Simulation summary

Q: What does r2SCAN on HSE06 geometries give for the Sc_Hf–W_Hf complex in monoclinic hafnium oxide in #14 (charge 0, spin 1/2, about C1 symmetry, nucleus: Sc with 7 O at 2.05 to 2.31 Å, part of the defect, 3.26 Å from the atom with the most spin) (remark: transition-metal guests' couplings missed their lab check)?
A: The isotropic ⁴⁵Sc hyperfine coupling constant A_iso is 9.21 MHz and the ⁴⁵Sc dipolar hyperfine coupling constant T (A_∥ = a_iso + 2T) is 0.94 MHz.

Q: What does DD-PBE0 on HSE06 geometries give for the Sc_Zr–H_i complex in monoclinic zirconia (charge -1, spin 1/2, about C1 symmetry, nucleus: Sc with 7 O at 2.09 to 2.23 Å and 1 H at 2.27 Å, part of the defect, 4.18 Å from the atom with the most spin) (remark: transition-metal guests' couplings missed their lab check; this charge is never the stable one)?
A: The isotropic ⁴⁵Sc hyperfine coupling constant A_iso is 1.22 MHz and the ⁴⁵Sc dipolar hyperfine coupling constant T (A_∥ = a_iso + 2T) is 0.46 MHz.

Task: estimate the HSE06 result for the Sc_Al–H_i complex in AlN (aluminum nitride) (charge 0, spin 1/2, about Cs symmetry, nucleus: Sc with 1 H at 2.03 Å and 4 N at 2.05 to 2.11 Å, part of the defect, 2.03 Å from the atom with the most spin) (remark: transition-metal guests' couplings missed their lab check; this charge is never the stable one).
Answer: isotropic ⁴⁵Sc hyperfine coupling constant A_iso -17.0 MHz and ⁴⁵Sc dipolar hyperfine coupling constant T (A_∥ = a_iso + 2T) 12.2 MHz

Q: What does PBEsol on HSE06 geometries give for the Sc_Ga–v_Ga complex in GaN (gallium nitride) (charge 0, spin 3/2, about Cs symmetry, nucleus: Sc with 4 N at 1.99 to 2.11 Å, part of the defect, 4.63 Å from the atom with the most spin) (remark: transition-metal guests' couplings missed their lab check)?
A: The isotropic ⁴⁵Sc hyperfine coupling constant A_iso is -0.30 MHz and the ⁴⁵Sc dipolar hyperfine coupling constant T (A_∥ = a_iso + 2T) is 1.61 MHz.

Task: estimate the r2SCAN on HSE06 geometries result for the Sc_Hf–H_i complex in ordered Hf0.5Zr0.5O2 in #7 (polar orthorhombic phase, Hf and Zr in alternate (001) planes, charge -1, spin 1/2, about C1 symmetry, nucleus: Sc with 7 O at 2.10 to 2.32 Å and 1 H at 2.36 Å, part of the defect, 3.77 Å from the atom with the most spin) (remark: transition-metal guests' couplings missed their lab check; this charge is never the stable one).
Answer: isotropic ⁴⁵Sc hyperfine coupling constant A_iso -3.38 MHz and ⁴⁵Sc dipolar hyperfine coupling constant T (A_∥ = a_iso + 2T) -0.44 MHz

Task: estimate the DD-PBE0 on HSE06 geometries result for a Sc_Hf center in hafnon (hafnium silicate) (charge 0, spin 1/2, about C1 symmetry, nucleus: Sc with 8 O at 2.08 to 2.71 Å, part of the defect, 2.71 Å from the atom with the most spin) (remark: transition-metal guests' couplings missed their lab check; a lower, rearranged state exists).
Answer: isotropic ⁴⁵Sc hyperfine coupling constant A_iso -9.17 MHz and ⁴⁵Sc dipolar hyperfine coupling constant T (A_∥ = a_iso + 2T) 1.05 MHz

Task: estimate the DD-PBE0 on HSE06 geometries result for the Sc_Si–F_i complex in 4H-silicon carbide in #186 (4H polytype, charge +1, spin 1/2, on the quasi-cubic site of Si, about Cs symmetry, nucleus: Sc with 1 F at 1.88 Å, 4 C at 2.06 to 2.20 Å and 3 Si at 2.60 Å, part of the defect, 2.17 Å from the atom with the most spin) (remark: transition-metal guests' couplings missed their lab check).
Answer: isotropic ⁴⁵Sc hyperfine coupling constant A_iso 12.8 MHz and ⁴⁵Sc dipolar hyperfine coupling constant T (A_∥ = a_iso + 2T) 27.4 MHz